{"formula": "gas-phase abstraction Ru(cymene)(chd) + H → Ru(cyclo[C(CH(CH3)2)CHCHC(CH2)CHCH])(chd) + H2", "case": "chd: 1,3-cyclohexadiene, cymene: p-cymene", "xc": "transition-state theory with Eckart tunneling on r2SCAN-D4//ωB97X-D3(BJ)", "remark": "not checked against measurements", "log10 of the rate constant in cm³ molecule⁻¹ s⁻¹ (100 °C, high-pressure limit)": -10.1, "log10 of the rate constant in cm³ molecule⁻¹ s⁻¹ (200 °C, high-pressure limit)": -10.3, "log10 of the rate constant in cm³ molecule⁻¹ s⁻¹ (300 °C, high-pressure limit)": -10.3, "log10 of the rate constant in cm³ molecule⁻¹ s⁻¹ (400 °C, high-pressure limit)": -10.4}
{"formula": "gas-phase abstraction Pt(MeCp)(CH3)3 + NH2 → Pt(MeCp)(CH2)(CH3)2 + NH3", "xc": "transition-state theory with Eckart tunneling on ωB97M-V//ωB97X-D3(BJ)", "remark": "not checked against measurements", "log10 of the rate constant in cm³ molecule⁻¹ s⁻¹ (100 °C, high-pressure limit)": -16.6, "log10 of the rate constant in cm³ molecule⁻¹ s⁻¹ (200 °C, high-pressure limit)": -16.1, "log10 of the rate constant in cm³ molecule⁻¹ s⁻¹ (300 °C, high-pressure limit)": -15.7, "log10 of the rate constant in cm³ molecule⁻¹ s⁻¹ (400 °C, high-pressure limit)": -15.4}